First-principles data

Task: estimate the DFT-r2SCAN result for cadmium at the indium position (site 1 of 4) in In₄NPAs₂ (Pm) (1-in-16 replacement).
Answer: lattice constant a 6.734 Å, lattice constant b 4.014 Å, lattice constant c 7.100 Å, mean distance from the doped site to its nearest neighbour 2.218 Å and change in volume per atom -0.352 %

Q: What does DFT-r2SCAN give for ScRuNiZn (F4̄3m)?
A: The lattice constant a is 6.089 Å, the density is 7.948 g/cm³, the mean distance to the nearest neighbour is 2.637 Å and the shortest distance between two atoms is 2.637 Å.